Computed values

| Formula | Space group | System | Theory | E<sub>form</sub> [eV/atom] | experiment |
|---|---|---|---|---|---|
| AcGaF<sub>6</sub> | R-3 | - | r2SCAN+rVV10 | -3.80 | - |
| BiSF | Pnma | - | r2SCAN+rVV10 | -1.44 | - |
| ThCoC<sub>2</sub> | Amm2 | - | r2SCAN | -0.33 | - |
| RhReAs<sub>2</sub>Te<sub>2</sub> | P2<sub>1</sub>2<sub>1</sub>2 | - | r2SCAN+rVV10 | -0.33 | - |
| ErScO<sub>3</sub> | R3c | non-spin-polarized | r2SCAN | -3.88 | - |
| BaPd2Al2 | I4/mmm | - | PBEsol | -0.66 | - |
| Cu3TiS4 | P-43m | - | PBEsol | -0.65 | - |
| Rb<sub>2</sub>W<sub>4</sub>O<sub>13</sub> | P6 | - | r2SCAN | -2.37 | - |
| K<sub>3</sub>SnS<sub>3</sub> | R-3 | - | r2SCAN+rVV10 | -1.21 | - |
| HfTaC<sub>2</sub> | P4/nmm | - | r2SCAN+rVV10 | -0.93 | - |
| rhombohedral BiAlO<sub>3</sub> | R3c | - | r2SCAN | -2.26 | - |
| rhombohedral Sb<sub>2</sub>Te<sub>3</sub> | - | - | optB86b-vdW | -0.12 | formation enthalpy -56.5 kJ/mol (rhombohedral, 298 K) |
| BaTaS3 | P63/mmc | - | r2SCAN | -1.75 | - |
| Li<sub>4</sub>CdN<sub>2</sub> | R3m | - | r2SCAN+rVV10 | -0.27 | - |
| TiRhZn | P4/mmm | - | PBE | -0.58 | - |
| Rb<sub>2</sub>Sn<sub>2</sub>O<sub>3</sub> | C2/c | - | r2SCAN+rVV10 | -1.62 | - |
| Na<sub>2</sub>Si<sub>2</sub>O<sub>5</sub> | R32 | - | r2SCAN | -2.66 | Na2Si2O5 (phase not stated): formation enthalpy -2398 kJ/mol, or -2.762 eV/atom (298 K) |
| BiZnAsBr2 | Pm | - | r2SCAN+D4 | -0.56 | - |
| KBaGeP<sub>2</sub> | Fmmm | - | r2SCAN+rVV10 | -0.76 | - |
| Sc<sub>2</sub>Ni<sub>12</sub>P<sub>7</sub> | P-6 | - | r2SCAN | -0.80 | - |
| Cd<sub>2</sub>GeSe<sub>4</sub> | I-42m | - | r2SCAN+rVV10 | -0.54 | - |
| Sc<sub>2</sub>Ti<sub>2</sub>O<sub>7</sub> | C2/m | - | r2SCAN | -3.56 | - |
| SrCdBi2 | I4/mmm | - | PBE | -0.48 | - |
| Sc<sub>3</sub>P | Pnma | - | r2SCAN | -0.89 | - |